AlB2-type chromium diboride, Rh_Cr, 1 in every 8 substituted by hybrid DFT (HSE06) -> electronic density of states near the Fermi level (within about 0.4 eV) 0.189 states/eV per atom, spin polarization ratio near the Fermi energy 1.56 %, total spin moment m_s of the cell 17.26 μB, maximum site-projected spin moment 2.588 μB
Au12Cu3Zn in P4/mmm by r²SCAN-L (remark: doubtful) -> electronic density of states near the Fermi level (within about 0.4 eV) 0.319 states/eV per atom
Zr4NiCu in No. 97, Nb_Zr, 1 in every 16 substituted by DFT (r2SCAN) -> electronic density of states near the Fermi level (within about 0.4 eV) 1.090 states/eV per atom
B2 Mo0.5W0.5 in No. 221, Pb_Mo, x_Pb = 12.5% by hybrid DFT (HSE06) -> electronic density of states near the Fermi level (within about 0.4 eV) 0.391 states/eV per atom
TiAu3Zn2 in P4/mmm by hybrid DFT (HSE06) -> electronic density of states near the Fermi level (within about 0.4 eV) 0.326 states/eV per atom, spin polarization ratio near the Fermi energy 8.34 %, maximum site-projected spin moment 0.945 μB
Sc4NS in No. 12 by DFT (LDA) -> electronic density of states near the Fermi level (within about 0.4 eV) 0.690 states/eV per atom
Ca4GaP in No. 123 by r²SCAN+SOC -> electronic density of states near the Fermi level (within about 0.4 eV) 0.406 states/eV per atom
Rh2Pt9Au in No. 123, Co_Rh, 1 in every 4 substituted by DFT (r2SCAN) -> electronic density of states near the Fermi level (within about 0.4 eV) 1.308 states/eV per atom, spin polarization ratio near the Fermi energy -3.79 %, total spin moment m_s of the cell 6.336 μB, maximum site-projected spin moment 2.340 μB
SrCaMg4Ag2 in Pmm2 by DFT (r2SCAN) -> electronic density of states near the Fermi level (within about 0.4 eV) 0.574 states/eV per atom
In2Bi2Te5 in No. 164, Sn_In, 1 in every 8 substituted by DFT (LDA) (remark: doubtful) -> electronic density of states near the Fermi level (within about 0.4 eV) 0.344 states/eV per atom
Zr4Zn3Al in No. 123, B_i (q = 0), cell size N_atoms = 32 by BLYP -> electronic density of states near the Fermi level (within about 0.4 eV) 0.684 states/eV per atom
MnCuZn6 in No. 123, Cr_Mn, 1 in every 4 substituted by DFT (r2SCAN) -> electronic density of states near the Fermi level (within about 0.4 eV) 0.286 states/eV per atom, spin polarization ratio near the Fermi energy -22.83 %, maximum site-projected spin moment 3.739 μB
Ti2Zn5Sn in No. 55, Mo_Ti, 1 in every 8 substituted by DFT (PBEsol) -> electronic density of states near the Fermi level (within about 0.4 eV) 0.386 states/eV per atom
TaNbMoMn in F-43m, neutral Mn-on-Mo antisite, 32-atom cell by WC -> electronic density of states near the Fermi level (within about 0.4 eV) 0.686 states/eV per atom
Sc2RhZn in No. 225, V_Rh (q = 0), cell size N_atoms = 32 by DFT (LDA) -> electronic density of states near the Fermi level (within about 0.4 eV) 0.670 states/eV per atom
MgPtPdAg in No. 47, Pd_Mg (q = 0), cell size N_atoms = 32 by DFT (PBEsol) -> electronic density of states near the Fermi level (within about 0.4 eV) 0.500 states/eV per atom
HfSTe in No. 164, I_Te, 1 in every 8 substituted by optB88-vdW -> electronic density of states near the Fermi level (within about 0.4 eV) 0.329 states/eV per atom
NiAl2O4 in I41/amd by SCAN+rVV10 (remark: doubtful: the cells may be in different spin or electronic states, so their differences needn't come from the stated change) -> electronic density of states near the Fermi level (within about 0.4 eV) 0.430 states/eV per atom
Ca2Ir2Ga in Immm by vdW-DF-C09 -> electronic density of states near the Fermi level (within about 0.4 eV) 0.492 states/eV per atom
UPTe in No. 139, P_Te (q = 0), cell size N_atoms = 30 by PBEsol+SOC (remark: doubtful) -> electronic density of states near the Fermi level (within about 0.4 eV) 1.634 states/eV per atom, total spin moment m_s of the cell 9.4 μB, maximum site-projected spin moment 0.987 μB, largest magnitude of the atomic orbital moment μ_L 1.486 μB
W2Rh9Zn in No. 123, Pd_Rh (site 4 of 4), x_Pd = 11.1% by DFT (PBEsol) -> electronic density of states near the Fermi level (within about 0.4 eV) 0.765 states/eV per atom
CoPdPt2Cu10 in No. 6 by hybrid DFT (HSE06) -> electronic density of states near the Fermi level (within about 0.4 eV) 0.268 states/eV per atom, spin polarization ratio near the Fermi energy -7.51 %, maximum site-projected spin moment 2.307 μB
La5Pb3Se in No. 193, V_Pb (q = 0), cell size N_atoms = 36 by r²SCAN+SOC -> electronic density of states near the Fermi level (within about 0.4 eV) 0.817 states/eV per atom
SrLaGa2 in P-1 by DFT (PBEsol) -> electronic density of states near the Fermi level (within about 0.4 eV) 0.836 states/eV per atom